DFT results

transition-state theory on r2SCAN+rVV10 (no better than guessing on published processes) predicts that the initial uptake of bis(ethylcyclopentadienyl)ruthenium after the inhibitor 3-hexyne (100 Pa; a layer with a one-molecule gap in each cell wherever it stays) on bare Ru(0001) versus hydroxylated monoclinic ZrO2(-111), with 4.5 bridging OH per nm² (precursor at 10 Pa) (remark: this method missed its lab check on sticking probabilities; first steps on ideal surfaces, not a film's selectivity; this approach missed its lab check on selectivity; uptake on Ru(0001) is rough; uptake on ZrO2 is rough) has a log10 of the uptake rate on Ru(0001) over that on ZrO2 (150 °C) of 11.4, a log10 of the uptake rate on Ru(0001) over that on ZrO2 (250 °C) of 9.2 and a log10 of the uptake rate on Ru(0001) over that on ZrO2 (350 °C) of 7.8.